First-principles data

- (0 0 1)-oriented Sr$_3$B$_2$S$_6$ surface (C2/c, no. 15), top layer S, then Sr, from the bulk band edges: DFT-r2SCAN CBM depth below vacuum 2.3 eV
- (0 0 1)-oriented Mg$_2$HgCdS$_4$ surface (I$\bar{4}$2m, no. 121), top layer a half layer of HgCd, then 2 S, from the bulk band edges: DFT-r2SCAN CBM depth below vacuum 4.5 eV